Task: estimate the r²SCAN+rVV10 result for the reaction In(CH3)3(g) → In(CH3)2* + CH3* (dissociative adsorption; In(CH3)2 goes to the P atom and CH3 to the In atom) at two top atoms that face each other across a trough (bare In and bare P) on bare (110) face of InP (1.47 nm² supercell) (remark: the saddle covers only a later part of the step; the saddle may be that of another motion; so low a frequency is only rough).
Answer: lower bound on the imaginary frequency of the transition state 73 1/cm